Computed values

At the rVV10 level, ZrTiSnTe6 in P3m1 shows an elastic modulus C33 of 38.51 GPa, an elastic modulus C44 of 7.01 GPa and a Poisson's ratio (Voigt–Reuss–Hill average) of 0.324.
According to DFT (PBEsol), hexagonal Hf3TiC2N2 in P-6m2 has an elastic modulus C33 of 566.0 GPa, an elastic modulus C44 of 63.63 GPa, a Poisson's ratio (Voigt–Reuss–Hill average) of 0.296, a polycrystalline longitudinal sound velocity of 5.968 km/s, a polycrystalline transverse sound velocity of 3.215 km/s and a Debye temperature Θ_D from the average sound velocity of 475.4 K.
According to DFT (PBEsol), tetragonal LiReO4 in I-4 has an elastic modulus C33 of 19.65 GPa, an elastic modulus C44 of 7.88 GPa, a Poisson's ratio (Voigt–Reuss–Hill average) of 0.325, a polycrystalline longitudinal sound velocity of 2.751 km/s, a polycrystalline transverse sound velocity of 1.400 km/s and a Debye temperature Θ_D from the average sound velocity of 159.1 K.
According to DFT (PBEsol), trigonal CaRhO6I in P312 has an elastic modulus C33 of 111.1 GPa, an elastic modulus C44 of 45.85 GPa, a Poisson's ratio (Voigt–Reuss–Hill average) of 0.290, a polycrystalline longitudinal sound velocity of 5.823 km/s, a polycrystalline transverse sound velocity of 3.167 km/s and a Debye temperature Θ_D from the average sound velocity of 448.9 K.